Calculated properties

formula & symmetry & system & theory & calculated VBM–CBM gap [eV] \\
\hline
GeSbF5 & P1 & - & HSE06 hybrid DFT & 5.7 \\
Ni$_{3}$AgSn$_{3}$ & Cm, #8 & (010) surface plane, 8.2 Å film & HISS & 0.0 \\